Simulation summary

Crystal; Symmetry; System; Functional; Remark; Defect formation energy [eV]
WHfAg2S6; R3, rhombohedral; neutral lithium interstitial, 30-atom cell, from the pure elements; SevenNet-l3i5 (machine-learned potential); -; -1.98
Sc2YN3; P2/m, monoclinic; neutral yttrium-on-scandium antisite (site 1 of 3), 24-atom cell, from the pure elements; DFT-PBEsol; -; 0.42
Cr; Im-3m, cubic; neutral hydrogen interstitial, 32-atom cell, from the pure elements; rev-vdW-DF2; doubtful: it includes the strain energy of another functional's geometry; 0.72
GeSi3O8; C2/m, monoclinic; neutral germanium-on-silicon antisite (site 2 of 2), 36-atom cell, from the pure elements; DFT-PBE; doubtful: it includes the strain energy of another functional's geometry; 3.93
MoN; P63/mmc; neutral Mo vacancy (site 1 of 2), 32-atom cell, N-rich; LAK; doubtful: it includes the strain energy of another functional's geometry; -0.19
GaAl2P3; P3m1, trigonal; neutral interstitial aluminum, 24-atom cell, from the pure elements; DFT-PBE; -; 3.52
WO3; Pm-3m; neutral O vacancy, 32-atom cell, W-rich; DFT-PBE; -; 0.52
zinc-blende GaAs; -; neutral arsenic-on-gallium antisite, 32-atom cell, Ga-rich; DFT-PBEsol; -; 2.71
ilmenite NbNaO3; -; neutral interstitial oxygen, 40-atom cell, from the pure elements; DFT-PBE; doubtful: it includes the strain energy of another functional's geometry; 1.04
rock-salt TiN; Fm-3m; neutral Ti vacancy, 32-atom cell, Ti-rich; PBE+rVV10L; doubtful: it includes the strain energy of another functional's geometry; 3.46
TiSiC2; P63mc, hexagonal; neutral vacant carbon site (next to 3 Si and 1 Ti), 32-atom cell, from the pure elements; DFT-PBEsol; -; 1.90
SiC; R3m, rhombohedral; neutral lithium interstitial, under +2% of biaxial strain in the (111) plane, 54-atom cell, C-rich; MACE-MPA-0+D3(BJ) (machine-learned potential); -; 0.92
GeSb2STe3; -; neutral vacant antimony site (site 2 of 2) in a sheet, 28-atom cell, from the pure elements; MACE-MPA-0 (machine-learned potential); -; 0.97
MgGeN2; P3m1, trigonal; neutral vacant nitrogen site (next to 3 Ge and 1 Mg), under +2% of biaxial strain in the (0001) plane (on the ordered crystal's own axes), 36-atom cell, from the pure elements; SevenNet-0+D3(BJ) (machine-learned potential); -; 2.06
Mo4S3Se3Te2; Pm, monoclinic; neutral tellurium-on-selenium antisite (site 3 of 3), 24-atom cell, from the pure elements; MACE-MPA-0+D3(BJ) (machine-learned potential); -; 0.72
Ti3SrBa2O9; Pm, monoclinic; neutral vacant titanium site (site 1 of 2), 30-atom cell, from the pure elements; PET-OMat-S (machine-learned potential); -; 14.07